Calculated properties

With r²SCAN, we obtain for an O atom (bonded to 2 In and 1 Ga; to 2 In, 1 Ga and 1 Zn without the defect; 2.64 Å from the defect) at an O vacancy holding one H (charge -1; as H on metal; the missing O was bonded to 1 In, 1 Ga and 1 Zn; nearest metals Zn at 1.6 Å, In at 2.0 Å, Ga at 2.5 Å, Zn at 3.1 Å and Zn at 3.5 Å) in amorphous InGaZnO4 (cooled at 270 K/ps) (remark: not checked against measurements; a learned potential made the glass; it may ionize in a larger cell; metals trap two of the electrons, and in HSE06 such forms are almost never as stable as charge +1; includes a lasting rearrangement of the glass; without the cell's charged background, about 0.2 eV higher per unit of positive charge; with the core hole its sign may differ) an initial-state O 1s core-level shift (CLS) from the mean O binding energy in the defect-free film of -0.28 eV and a ΔE_B(O 1s, initial state) with respect to the same site in the defect-free cell of -0.34 eV.